DFT results

At the DFT-PBE level, MoCr3O8 (Pm) shows a ρ of 4.701 g/cc, a mean NN distance of 1.905 angstrom, a unit-cell edge length a of 4.854 angstrom, a lattice parameter b of 2.921 angstrom, a unit cell dimension c of 9.467 angstrom and an angle between the a and c axes of the conventional cell of 90.97 °. According to PET-MAD-S 1.6 (machine-learned potential), ordered CdSe0.8Te0.2 (I-4m2) has an elastic constant C44 of 22.12 GPa, a Poisson's ratio (Voigt–Reuss–Hill average) of 0.345, a polycrystalline longitudinal elastic wave velocity vl of 3.451 km s⁻¹, a polycrystalline transverse sound velocity of 1.677 km s⁻¹ and a Debye temperature from elastic wave velocities of 180.4 K. At the revTPSS level, Fe5Pt3 (Im-3m) (remark: doubtful: it includes the strain energy of another functional's geometry) shows an enthalpy of formation of -0.03 eV atom⁻¹. At the DFT-PBEsol level, CdMgGa4O8 (F-43m) (-2% biaxial strain in the (001) plane) (remark: doubtful) shows a hole effective mass (harmonic mean over directions) of 1.077 m_e. Experimentally, CdGa2S4 (phase not stated) has a Debye temperature of 394 K (100 K, calorimetric, effective value from heat capacity at the stated temperature). According to PET-OMAD-S (machine-learned potential), defect chalcopyrite cadmium thiogallate has an elastic constant C44 of 32.28 GPa, a Poisson's ratio (Voigt–Reuss–Hill average) of 0.262, a polycrystalline longitudinal elastic wave velocity vl of 4.147 km s⁻¹, a polycrystalline transverse sound velocity of 2.354 km s⁻¹ and a Debye temperature from elastic wave velocities of 277.2 K. According to DFT-PBE, barium aluminum tantalate (P4/mmm) (remark: doubtful) has a hole effective mass (harmonic mean over directions) of 1.382 m_e. At the revPBE level, NaYZr2O6 (Amm2) (started as Amm2) shows a calculated VBM–CBM gap of 3.64 eV. According to DFT-PBE, ordered Ge0.4Si0.6 (Cm) (at 2 GPa) has a me* of 0.24 m_e.